First-principles data

r2SCAN predicts that the (110) facet of tetragonal lead hafnium oxide (PbHfO$_{3}$) [I4/m] has an E$_{surf}$ of 0.31 J/m^2.